Within r2SCAN, Cl at the Σ3 (112)[1-10] symmetric tilt grain boundary in fcc Rh (substituting for Rh 0.5 Å from the boundary plane, one solute atom per 0.71 nm²) (remark: this method missed its lab check) is found to have an energy change on moving the solute from a substitutional site in bulk Rh to the segregation site of -1.07 eV.